Calculated properties

Task: estimate the DFT-r2SCAN result for LaNiCd (P-62m).
Answer: N(E) within ~0.2 eV of E_F 0.692 states/eV per atom

Task: estimate the DFT-PBEsol result for Co3Fe4 (I4/mmm) (under 16 GPa pressure).
Answer: N(E) within ~0.2 eV of E_F 0.801 states/eV per atom, spin polarization near the Fermi level -52.81 % and highest spin magnetic moment among all atomic sites 2.592 μB

Q: What does AM05 give for Cr2Pd3Pt5 (Pm) (spins alternating (001) planes)?
A: The N(E) within ~0.2 eV of E_F is 1.296 states/eV per atom and the highest spin magnetic moment among all atomic sites is 2.628 μB.

Q: What does DFT-PBEsol give for YGe3 (Cmcm) (at 2 GPa)?
A: The N(E) within ~0.2 eV of E_F is 0.310 states/eV per atom.

Task: estimate the DFT-PBEsol result for Ni2LaMgP2 (P-3m1).
Answer: N(E) within ~0.2 eV of E_F 0.480 states/eV per atom, Hill-averaged shear modulus G_H 62.88 GPa, aggregate Young's modulus Y (VRH) 161.4 GPa, elastic stiffness c11 246.2 GPa, elastic stiffness c12 79.94 GPa and elastic stiffness c13 91.12 GPa

Q: What does DFT-PBEsol give for Al6Co2Nb (Fmmm)?
A: The N(E) within ~0.2 eV of E_F is 0.709 states/eV per atom.

Task: estimate the DFT-PBEsol result for NbTi2CrN4 (C2/m).
Answer: N(E) within ~0.2 eV of E_F 0.519 states/eV per atom, spin polarization near the Fermi level 3.84 % and highest spin magnetic moment among all atomic sites 1.167 μB

Q: What does WC give for GeSnC (Ima2) (under 9 GPa pressure)?
A: The N(E) within ~0.2 eV of E_F is 0.347 states/eV per atom.

Task: estimate the vdW-DF2 result for Cu2Ni2Ru (Imm2).
Answer: N(E) within ~0.2 eV of E_F 1.126 states/eV per atom

Q: What does r2SCAN+D3(BJ) give for 6R-tantalum(IV) sulfide?
A: The N(E) within ~0.2 eV of E_F is 0.563 states/eV per atom.

Q: What does DFT-r2SCAN give for CrAs2 (C2/m)?
A: The N(E) within ~0.2 eV of E_F is 0.379 states/eV per atom.

Task: estimate the DFT-r2SCAN result for epsilon-nickel nitride (ε_biax = +3% in the (10-10) plane).
Answer: N(E) within ~0.2 eV of E_F 0.587 states/eV per atom, elastic strain energy 15.26 meV per atom and half-trace of the in-plane stress tensor (compression negative) 8.266 GPa